First-principles data

hybrid DFT (HSE06) run on germanium phosphide [C2/m], isolated sheet, layer number N = 1 (remark: doubtful: the result may owe much to the strain of another method's geometry) finished: IP = 5.9 eV
r2SCAN+SOC run on HfZrCu(100) surface [I4mm], film thickness 7.9 Å finished: E_vac − E_F = 3.7 eV
HSEsol run on Mg2SSe [P3m1], Bi substituting for S (site 1 of 2), 1 in 8 finished: theoretical maximum gap around the Fermi energy = 1.456 eV, theoretical highest occupied to lowest unoccupied eigenvalue gap = 0.000 eV, net magnetic moment of the simulation cell (spin only) = 1 μ_B, highest spin moment of any atom = 0.380 μ_B
DFT-PBE run on GeSnSi2O8 [Pmmm] finished: conduction-band effective mass = 0.28 mₑ
PET-OMat-S (machine-learned potential) run on Zn3In2Te6 [P3m1], Ge_In center (4-fold site), 1 of 6 replaced (remark: doubtful: it includes the strain energy of another functional's geometry) finished: substitution energy = 0.9 eV
DFT-PBEsol run on TaNbC2(11-20) surface [R-3m], film thickness 6.3 Å finished: specific surface energy = 3.5 J m⁻²
PET-OMat-S (machine-learned potential) run on FeCo2Pt3 [C2/m] finished: ΔE_f = -0.2 eV per atom
DFT-PBEsol run on MoW2GeSi5 [Cm] finished: density ρ = 9.161 g/cm^3, nearest-neighbor distance averaged over all atoms = 2.600 angstrom, lattice parameter a = 8.520 angstrom, lattice parameter b = 3.219 angstrom, length of lattice vector c = 9.664 angstrom, cell angle beta (conventional cell) = 112.2 °